Calculated properties

LDA predicts that TiVSn (001) (I4/mmm, tetragonal) (14.3 Å slab) has an electronic DOS in a window of about ±0.2 eV centered on the Fermi energy of 0.745 states/eV per atom.
HSE06 predicts that L21 YPd<sub>2</sub>Sn (110) (9.5 Å slab) has an electronic DOS in a window of about ±0.2 eV centered on the Fermi energy of 0.493 states/eV per atom.
r2SCAN gives the (100) surface of Nb2Cu (I4/mcm) (12.5 Å film) an electronic DOS in a window of about ±0.2 eV centered on the Fermi energy of 1.000 states/eV per atom.
WC gives LaAu<sub>2</sub>Ag<sub>2</sub> (100) (I4/mmm, tetragonal) (8.0 Å slab) (remark: doubtful) an electronic DOS in a window of about ±0.2 eV centered on the Fermi energy of 0.442 states/eV per atom.
r2SCAN predicts that Ti<sub>2</sub>WMoC<sub>4</sub> (11-20) (R3m, rhombohedral) (7.6 Å slab) has an electronic DOS in a window of about ±0.2 eV centered on the Fermi energy of 0.390 states/eV per atom.
HSEsol gives the (100) surface of Ti2Ag (I4/mmm) (5.8 Å film) an electronic DOS in a window of about ±0.2 eV centered on the Fermi energy of 0.884 states/eV per atom.
r2SCAN+SOC predicts that Ti<sub>3</sub>TaIn<sub>2</sub> (110) (P4/mmm, tetragonal) (7.0 Å slab) has an electronic DOS in a window of about ±0.2 eV centered on the Fermi energy of 1.280 states/eV per atom.
PBEsol predicts that the (111) surface of Ag3Te (Pm-3m) (9.8 Å film) has an electronic DOS in a window of about ±0.2 eV centered on the Fermi energy of 0.254 states/eV per atom.
r2SCAN gives Hf<sub>2</sub>Au<sub>3</sub> (100) (P4/nmm, tetragonal) (8.8 Å slab) an electronic DOS in a window of about ±0.2 eV centered on the Fermi energy of 0.501 states/eV per atom.
HSE06 gives VPd<sub>3</sub>Cu<sub>2</sub> (110) (P4/mmm, tetragonal) (11.6 Å slab) an electronic DOS in a window of about ±0.2 eV centered on the Fermi energy of 0.469 states/eV per atom.
TASK gives Zr2InAl (P4/mmm) an electronic DOS in a window of about ±0.2 eV centered on the Fermi energy of 0.574 states/eV per atom and a Fermi velocity averaged over the Fermi surface of 4.764 10⁵ m/s.
HSE06 predicts that the (101) surface of Ba2Cu3BiO6 (P4/mmm) (11.0 Å film) has an electronic DOS in a window of about ±0.2 eV centered on the Fermi energy of 0.190 states/eV per atom.
HSE06 gives hexagonal Al2AgPtTi2 (P-6m2) an electronic DOS in a window of about ±0.2 eV centered on the Fermi energy of 0.574 states/eV per atom.
r2SCAN+D3(BJ)-ATM gives the (110) surface of Pd4Au5 (I4/mmm) (12.0 Å film) an electronic DOS in a window of about ±0.2 eV centered on the Fermi energy of 0.630 states/eV per atom.
r2SCAN+D3(BJ)-ATM gives MgSc2Se (R-3m) an electronic DOS in a window of about ±0.2 eV centered on the Fermi energy of 0.719 states/eV per atom and a Fermi velocity averaged over the Fermi surface of 3.223 10⁵ m/s.
PBEsol predicts that Mg<sub>3</sub>AgCu<sub>2</sub> (110) (P4/mmm, tetragonal) (6.6 Å slab) (remark: doubtful) has an electronic DOS in a window of about ±0.2 eV centered on the Fermi energy of 0.479 states/eV per atom.
PBEsol gives Rh<sub>2</sub>Pt<sub>5</sub> (001) (C2/m, monoclinic) (18.2 Å slab) an electronic DOS in a window of about ±0.2 eV centered on the Fermi energy of 1.845 states/eV per atom.
PBEsol gives the (110) surface of ScZr5Zn4 (P4/mmm) (6.9 Å film) an electronic DOS in a window of about ±0.2 eV centered on the Fermi energy of 1.204 states/eV per atom.
r2SCAN+SOC gives the (010) surface of Hf2Ta3Si4 (P21/c) (10.2 Å film) (remark: doubtful: the average over energy may be far from the value at the Fermi level itself, and can even change the other way) an electronic DOS in a window of about ±0.2 eV centered on the Fermi energy of 0.430 states/eV per atom.
r2SCAN+SOC predicts that ScAlGe (P4/nmm) has an electronic DOS in a window of about ±0.2 eV centered on the Fermi energy of 0.485 states/eV per atom.
r2SCAN predicts that MnAu<sub>2</sub>Ag<sub>6</sub> (001) (C2/m, monoclinic) (12.1 Å slab) has an electronic DOS in a window of about ±0.2 eV centered on the Fermi energy of 0.283 states/eV per atom, a near-E<sub>F</sub> spin polarization of -8.63 % and a maximum local spin moment of 4.434 Bohr magnetons.
vdW-DF-C09 predicts that IrIn<sub>3</sub> (110) (Pnma, orthorhombic) (11.1 Å slab) has an electronic DOS in a window of about ±0.2 eV centered on the Fermi energy of 0.425 states/eV per atom.
SOGGA predicts that gadolinium bismuthide (Fm-3m, cubic) (remark: doubtful: the average over energy may be far from the value at the Fermi level itself, and can even change the other way) has an electronic DOS in a window of about ±0.2 eV centered on the Fermi energy of 0.177 states/eV per atom and a near-E<sub>F</sub> spin polarization of -0.63 %.
LDA gives MoNiB<sub>2</sub> (001) (Pnma, orthorhombic) (13.4 Å slab) an electronic DOS in a window of about ±0.2 eV centered on the Fermi energy of 0.325 states/eV per atom.
PBEsol gives a film, in (10-10) orientation, of Sc<sub>3</sub>Pt<sub>2</sub> (about 12 Å thick, with nickel in place of the outermost platinum) an electronic DOS in a window of about ±0.2 eV centered on the Fermi energy of 0.906 states/eV per atom.
OFR2 predicts that Y<sub>3</sub>CBi (P4/mbm, tetragonal) has an electronic DOS in a window of about ±0.2 eV centered on the Fermi energy of 0.657 states/eV per atom.
PBEsol gives CaY<sub>2</sub>Ag<sub>6</sub> (10-10) (P6/mmm, hexagonal) (14.0 Å slab) an electronic DOS in a window of about ±0.2 eV centered on the Fermi energy of 0.733 states/eV per atom.
HSE06 predicts that the (11-20) surface of ScMoO2 (R-3m) (10.6 Å film) (remark: doubtful: the cells may differ in a second way, such as a distortion that only some of them made, so their differences needn't come from the stated change) has an electronic DOS in a window of about ±0.2 eV centered on the Fermi energy of 0.227 states/eV per atom.
r2SCAN+D4 predicts that MgAu<sub>2</sub>Bi (110) (P4/mmm, tetragonal) (12.1 Å slab) (remark: doubtful) has an electronic DOS in a window of about ±0.2 eV centered on the Fermi energy of 0.306 states/eV per atom.
rMS-RPBEl predicts that a film, in (0001) orientation, of Ru<sub>2</sub>IrO<sub>6</sub> (t<sub>film</sub> ≈ 8 Å, surface ∥ parent {111}_cubic, outermost O → S) has an electronic DOS in a window of about ±0.2 eV centered on the Fermi energy of 0.638 states/eV per atom.
BLYP predicts that TaRuCoZn (110) (F-43m, cubic) (16.9 Å slab) has an electronic DOS in a window of about ±0.2 eV centered on the Fermi energy of 0.455 states/eV per atom.
HSE12 gives a film, in (110) orientation, of Sc<sub>3</sub>RuAg<sub>2</sub> (~9 Å thick, indexed on the ordered crystal's axes, outermost Ag replaced by Cu) an electronic DOS in a window of about ±0.2 eV centered on the Fermi energy of 0.506 states/eV per atom.